Calculations on La4GeAsSe2 (P2/m) with r2SCAN+rVV10 yield an elastic constant (C11) of 117 GPa, an elastic constant (C12) of 36.1 GPa, an elastic constant (C13) of 50.0 GPa, an elastic constant (C22) of 123 GPa, an elastic constant (C23) of 51.6 GPa and an elastic constant (C33) of 107 GPa.

With r2SCAN+U+rVV10, we obtain for Rb3NaMn2Br8 (P-3m1) a volume of 34.8 Å³/atom.

Calculations on Rb3LaCe2S6 (C2/m) with r2SCAN+rVV10 shifted to the HSE06 gap yield an onset of direct absorption at 1 per μm of 3.05 eV, a computed onset above band gap of 0.06 eV, an onset of direct absorption at 10 per μm of 5.39 eV, a direct absorption at 589 nm of 0.00 per μm and an efficiency of an ideal solar cell 0.5 μm thick by direct absorption of 3.3 %.

With r2SCAN + spin-orbit coupling, we obtain for PdGeS (Pca21) a valence spin splitting of 13 meV and a conduction spin splitting of 22 meV.

With DFT-r2SCAN, we obtain for Mg6PtGa (I4/mmm) a states at the Fermi level per eV per atom of its element (Pt 5d) of 0.16, a states at the Fermi level per eV per atom of its element (Ga 4s) of 0.10 and a states at the Fermi level per eV per atom of its element (Ga 4p) of 0.45.

Calculations on Sr3Mg2Ag4 (C2/m) with DFT-r2SCAN yield a plasma frequency of 4.28 eV, a rms Fermi velocity of 6.04 ×10⁵ m/s, a resistivity times mean free path of 17.5 ×10⁻¹⁶ Ω m², a lowest plasma frequency of 3.05 eV, a highest plasma frequency of 5.03 eV and a resistivity times mean free path along best axis of 13.3 ×10⁻¹⁶ Ω m².

With DFT-r2SCAN, we obtain for LaAg4Zn (F-43m) an interband ε2 (3 eV) of 9.1 and an interband ε2 (5 eV) of 4.0.

With DFT-r2SCAN, we obtain for Gd2Ag (I4/mmm) a wavelength (dip in reflectance) of 670 nm and a reflectance (dip in reflectance) of 50 %.

Calculations on TlCrWO6 (P312) with r2SCAN+U yield a sizes of spin moments (with spin-orbit coupling, Cr) of 2.40 μB.

With DFT-r2SCAN, we obtain for ThCr2Si2-type SmCo2P2 a mean Bader basin volume (Sm) of 16.4 Å³, a mean Bader basin volume (Co) of 11.2 Å³ and a mean Bader basin volume (P) of 16.2 Å³.

With DFT-r2SCAN, we obtain for Zr6In2ON (I4/mmm) a states at the Fermi level of 0.84 per eV per atom.

Calculations on MgNbRhZn (F-43m) with DFT-r2SCAN yield a plasmonic quality −ε1/ε2 at 633 nm of 0.17, a sunlight absorbed by an opaque piece of 38 %, a daylight through a 10 nm film of 16 % and a mean interband ε2 from 800 to 2500 nm of 33.

Calculations on HfAu2 (I4/mmm) with DFT-r2SCAN yield a mean Bader charge (Hf) of 1.85 e and a mean Bader charge (Au) of -0.92 e.

Calculations on ZrMnAs (Pnma) with DFT-r2SCAN yield a states at the Fermi level per eV per atom of its element (Zr 4d) of 0.83, a states at the Fermi level per eV per atom of its element (Mn 3d) of 0.76, a states at the Fermi level per eV per atom of its element (As 4s) of 0.008 and a states at the Fermi level per eV per atom of its element (As 4p) of 0.072.

Calculations on ScPt5Sb (P4/mmm) with DFT-r2SCAN yield an interband ε2 (0.5 eV) of 29, an interband ε2 (0.75 eV) of 38, an interband ε2 (1 eV) of 26, an interband ε2 (1.25 eV) of 34, an interband ε2 (1.5 eV) of 46 and an interband ε2 (2 eV) of 45.

Calculations on MnBr2 (manganese dibromide) (R-3m) with r2SCAN+U+rVV10 yield a bulk over shear modulus of 1.88, a longitudinal sound speed of 2.93 km/s, a transverse sound speed of 1.64 km/s, a mean sound speed of 1.82 km/s, a Debye temperature of 181 K and a minimum lattice thermal conductivity of 0.38 W/(m K).